{"formula": "TlHo₃As₄O₁₆", "sg": "Pmmn, orthorhombic", "xc": "r2SCAN+rVV10", "remark": "4f moments left out", "total magnetic moment per atom [Bohr magnetons per atom]": 0.00}
{"formula": "Au₂Pt₂Pd", "sg": "C2/m, monoclinic", "xc": "r²SCAN", "total magnetic moment per atom [Bohr magnetons per atom]": 0.00}
{"formula": "Pr₁₂N₇F₂", "sg": "C2/m, monoclinic", "xc": "r²SCAN", "remark": "4f moments left out", "total magnetic moment per atom [Bohr magnetons per atom]": 0.14}
{"formula": "Ga8Ge", "sg": "Fmmm", "xc": "r2SCAN+rVV10", "total magnetic moment per atom [Bohr magnetons per atom]": 0.00}
{"formula": "KSbTe2", "sg": "Fd-3m", "xc": "r2SCAN+rVV10", "total magnetic moment per atom [Bohr magnetons per atom]": 0.00}
{"formula": "Ga₂Al₄O₁₀", "sg": "Pnnm, orthorhombic", "xc": "r2SCAN+rVV10", "total magnetic moment per atom [Bohr magnetons per atom]": 0.00}
{"formula": "TlSnSbO6", "sg": "P312", "xc": "r²SCAN", "total magnetic moment per atom [Bohr magnetons per atom]": 0.00}
{"formula": "WO₃", "sg": "P2₁2₁2₁, orthorhombic", "xc": "r2SCAN+U", "total magnetic moment per atom [Bohr magnetons per atom]": 0.00}
{"formula": "Pd3Pb2S2", "sg": "R-3m", "xc": "r²SCAN", "total magnetic moment per atom [Bohr magnetons per atom]": 0.00}
{"formula": "TlCs₃₆Br₃₉", "sg": "Pmm2, orthorhombic", "xc": "r2SCAN+rVV10", "total magnetic moment per atom [Bohr magnetons per atom]": 0.00}
{"formula": "Mo₃HfO₈", "sg": "P3m1, trigonal", "xc": "HSE", "total magnetic moment per atom [Bohr magnetons per atom]": 0.00}
{"formula": "Ir₂Rh₂Si₃Sb", "sg": "P2₁/c, monoclinic", "xc": "r²SCAN", "total magnetic moment per atom [Bohr magnetons per atom]": 0.00}
{"formula": "V₄TiMnO₁₄", "sg": "P3̄, trigonal", "xc": "r2SCAN+U", "remark": "the magnetic order is undecided", "total magnetic moment per atom [Bohr magnetons per atom]": 0.15}
{"formula": "AlGa₂Cs₃Te₆", "sg": "C2/c, monoclinic", "xc": "r2SCAN+rVV10", "total magnetic moment per atom [Bohr magnetons per atom]": 0.00}
{"formula": "Cs4Zr12C9O6", "sg": "P-3", "xc": "r2SCAN+rVV10", "total magnetic moment per atom [Bohr magnetons per atom]": 0.00}
{"formula": "RuC₂O₂I₂", "sg": "C2/c, monoclinic", "xc": "r2SCAN+rVV10", "total magnetic moment per atom [Bohr magnetons per atom]": 0.00}
{"formula": "Cu₄ScLu", "sg": "F4̄3m, cubic", "xc": "r²SCAN", "total magnetic moment per atom [Bohr magnetons per atom]": 0.00}
{"formula": "B₃As₂P", "sg": "Cc, monoclinic", "xc": "r²SCAN", "total magnetic moment per atom [Bohr magnetons per atom]": 0.00}
{"formula": "Y₂O₇Se₂", "sg": "I4/m, tetragonal", "xc": "r²SCAN", "total magnetic moment per atom [Bohr magnetons per atom]": 0.00}
{"formula": "Cs2AgInCl6 double perovskite", "sg": "Fm-3m", "xc": "HSEsol", "total magnetic moment per atom [Bohr magnetons per atom]": 0.00}
{"formula": "Zn3IO6", "sg": "R3", "xc": "r²SCAN", "total magnetic moment per atom [Bohr magnetons per atom]": 0.00}
{"formula": "WTl₄O₅", "sg": "P4/n, tetragonal", "xc": "r²SCAN", "total magnetic moment per atom [Bohr magnetons per atom]": 0.00}
{"formula": "AgCa₂N", "sg": "R3̄m, rhombohedral", "xc": "r²SCAN", "total magnetic moment per atom [Bohr magnetons per atom]": 0.00}
{"formula": "Hf₈Pt₂N₇", "sg": "R3̄m, rhombohedral", "xc": "r²SCAN", "total magnetic moment per atom [Bohr magnetons per atom]": 0.00}
{"formula": "Hf₃La₂Te₂", "sg": "I4/mmm, tetragonal", "xc": "r²SCAN", "total magnetic moment per atom [Bohr magnetons per atom]": 0.00}
{"formula": "PtCu₆O₈", "sg": "P1̄, triclinic", "xc": "r²SCAN", "total magnetic moment per atom [Bohr magnetons per atom]": 0.00}
{"formula": "TaRhPt", "sg": "Pnma", "xc": "r²SCAN", "total magnetic moment per atom [Bohr magnetons per atom]": 0.00}
{"formula": "InCd₂AgS₄", "sg": "Pmn2₁, orthorhombic", "xc": "r2SCAN+rVV10", "total magnetic moment per atom [Bohr magnetons per atom]": 0.00}
{"formula": "Ni27Bi15S16", "sg": "Pm", "xc": "r²SCAN", "total magnetic moment per atom [Bohr magnetons per atom]": 0.00}
{"formula": "Li₃TeF", "sg": "Pm3̄m, cubic", "xc": "r2SCAN+rVV10", "total magnetic moment per atom [Bohr magnetons per atom]": 0.00}
{"formula": "Pd6PbTe", "sg": "Fm-3m", "xc": "r²SCAN", "total magnetic moment per atom [Bohr magnetons per atom]": 0.00}
{"formula": "AlSrAsTe", "sg": "Pca2₁, orthorhombic", "xc": "HSE", "total magnetic moment per atom [Bohr magnetons per atom]": 0.00}